Q: What does PET-MAD-S 1.6 (machine-learned potential) give for tetragonal Sn4PbSe5 (I4/m)?
A: The mean atomic volume is 27.9 A^3/atom.